DFT results

[PBEsol ΔSCF on r²SCAN+rVV10 geometries] clean wurtzite ZnO(10-10), surface Zn atom (bonded to 3 O, and to O of the adsorbate; level with the adsorbate-free surface's top heavy atom) beside intact adsorbed EtOH, 0.75 nm⁻² coverage (remark: its calibration, in a metal, may not carry over): Zn 2p3/2 core ionization energy (relative to the vacuum level of the surface with no adsorbate, calibrated using one experimental peak) = 1026.24 eV